First-principles data

With PBEsol, we obtain for the neutral strontium vacancy (V_Sr) (next to 12 Sr) in Ca5Sr3 [R-3m] (Ca-rich environment, 32 atoms per supercell) an E_form of 1.0 eV.
With PBEsol, we obtain for gold substituting for platinum (Au_Pt) (site 2 of 4) in Fe3MnNi8Pt4 [Pmm2] (25% Au doping) a mean density of states in a window of roughly ±0.4 eV centred on E_F of 0.909 states/eV per atom, a degree of spin polarisation around E_F of -42.32 %, a M_tot per cell of 18.6 Bohr magnetons and a largest local spin magnetic moment μ_spin of 3.359 Bohr magnetons.
With HSE06, we obtain for the (11-20) face of AlSr [R-3m] (film 6.7 angstroms in thickness) (remark: doubtful: it includes the strain energy of another functional's geometry) a surface energy per unit area of 0.7 J/m2.
Calculations on a neutral Ir vacancy in SrIrIn6 [Pmma] (32-atom cell, from the pure elements) with HSE06 (remark: doubtful: it includes the strain energy of another functional's geometry) yield an E_form of 1.7 eV.
With HSE06, we obtain for sulfur substituting for bromine (S_Br) (next to 2 Ca) in Br4CaRb2 [C2/m] (site fraction 1/20) a lattice parameter a of 14.40 Å, a unit cell dimension b of 4.393 Å, a length of lattice vector c of 9.220 Å, an average of the 2 shortest interatomic distances from the doping site of 2.837 Å and a relative change in volume per atom of 0.038 %.
With PBEsol, we obtain for Ba2Cu2Se5Th [C2/m] a directionally averaged hole effective mass (harmonic mean) of 0.490 mₑ, a polycrystalline shear modulus in the Voigt-Reuss-Hill approximation of 26.35 GPa, a Young's modulus (Voigt–Reuss–Hill average) of 66.92 GPa, a Poisson's ratio (Voigt–Reuss–Hill average) of 0.270 and a longitudinal acoustic velocity (polycrystalline average) of 3.536 km s⁻¹.
Calculations on AgCa6Pd5 [Cmmm] with r²SCAN yield a heat of formation of -0.6 eV atom⁻¹.
With r²SCAN, we obtain for the (111) surface of Mg6Si2N [Fm-3m] (9.8 Å film) an average nearest-neighbor distance ⟨d_NN⟩ of 2.278 Å, a vertical distance between the film's topmost and bottommost nuclei of 7.468 Å and a shortest interatomic distance d_min of 2.070 Å.
Calculations on K4O4Th [C2/m] with r²SCAN yield a calculated minimum direct band gap of 1.859 eV.
With HSE06, we obtain for Ir substituting for Co in Be4CoAl [F-43m] (1 in 8) a substitution energy of -2.3 eV.
Calculations on nickel substituting for tantalum (Ni_Ta) in CoTa2 [I4/mcm] (site fraction 1/16) with HSE06 yield a mean density of states in a window of roughly ±0.4 eV centred on E_F of 0.584 states/eV per atom.
Calculations on AlAsB3NP2 [Pm] with r²SCAN yield a polycrystalline transverse sound velocity of 5.971 km s⁻¹ and a θ_D from the mean sound velocity of 850.2 K.
With PBEsol, we obtain for the (100) face of Al2Ni2Y [I4/mmm] (film 4.0 angstroms in thickness) a surface energy per unit area of 1.6 J/m2.
With HSE06, we obtain for the (11-20) face of O3PtSr [R-3] (film 11.1 angstroms in thickness) (remark: doubtful: it includes the strain energy of another functional's geometry) a surface energy per unit area of 1.1 J/m2.
Calculations on a neutral Cu interstitial in Cd2SnSiAs4 [I-42m] (32-atom cell) with r2SCAN+D3(BJ)-ATM yield a mean density of states in a window of roughly ±0.4 eV centred on E_F of 0.131 states/eV per atom.
With r²SCAN, we obtain for aluminum substituting for lead (Al_Pb) in cheremnykhite (O14Pb3TeV2Zn3) (site fraction 1/6) an average of the 2 shortest interatomic distances from the doping site of 1.757 Å and a relative change in volume per atom of 2.597 %.